crystal; space group; system; method; remark; result
beta-gallium sesquioxide; C2/m, No. 12; As_O defect, oxygen site having 4 gallium neighbours, mean distance 2.01 Å, excess of spin-up over spin-down worth 0 μB at charge +5 and 1 μB at charge +4; DD-r2SCAN; "it has rearranged away from the named sites; the same atoms are lower as another defect; one charge is never the lowest (negative U); an unsure charge correction; such values missed their lab check"; vertical photoionisation energy for electron release from charge state +4 4.59 eV
gaseous HfC10H27N3Si, the monomer of Hf2(C6H15NSi)2(NMe2)4 (C6H15NSi has SMILES CC(C)(C)[Si](C)(C)[N-2]); -; from the crystal with space group P21/c, 2 formula units per primitive cell; rev-vdW-DF2; -; permanent electric dipole moment (μ) 5.32 D